DFT results

Within DFT (r2SCAN), BaP3 (space group C2/m) is found to have an electron m* (∥ b) of 0.26 m0, an effective mass of electrons at an angle of 2° to the normal of the ab plane of 0.64 m0 and an electron m* at 2° relative to the a axis of 1.5 m0.
Within r2SCAN+U+rVV10, orthorhombic C₂H₆MnO₆S (space group Fddd) is found to have an electron m* (∥ b) of 1.4 m0, an electron effective mass along [100] of 2.9 m0 and an electron mass parallel to the c-axis of 4.1 m0.
monoclinic Ag₃Y₂SbSe₆ (space group C2/m) was studied in DFT (r2SCAN), where its electron m* (∥ b) equals 0.18 m0, its effective mass of electrons at an angle of 5° to the crystallographic c axis equals 0.72 m0 and its conduction-band effective mass 5° off the bc-plane normal equals 5.5 m0.
Within DFT (r2SCAN), Ruddlesden–Popper Ti₂Gd₂O₅S₂ is found to have an electron eff. mass (ab plane) of 0.62 m0.